Computed values

We ran r2SCAN+rVV10 on the (100) surface of MgFe4Sn6 [I-42m] (9.8 Å film) (remark: doubtful) and found that its electron spin polarization in an energy window around E_F is -20.53 %.